We ran GGA-PBEsol on the band of the umbrella of GeH3 bonded to Ge (one mode per cell) at the reacting site after the step GeH4(g) → GeH3* + H* (at neighbouring atoms of two dimers in one row (bare Si and bare Ge)) on silicon (001) (clean, 2x1 reconstruction) (lateral cell size 2.4 nm²) (remark: not checked against measurements; the product may have lower forms) and found that its infrared intensity per cell for polarization perpendicular to the surface is 110 km/mol.
We ran rev-vdW-DF2 on the band of the O-H stretch of weakly hydrogen-bonded OH bonded to Hf and Si (one mode per cell) at the reacting site after the step O-HfCl3* + N2H4 → O-HfCl2(NHNH2)* + HCl (earlier: HfCl4 binds at O-H and loses Cl as HCl) on (101)-oriented alpha-cristobalite SiO2 with 4.9 Q3 Si-OH surface sites per nm² (lateral cell size 1.6 nm²) (remark: not checked against measurements; the product may have lower forms) and found that its infrared intensity per cell for polarization perpendicular to the surface is 4.0 km/mol.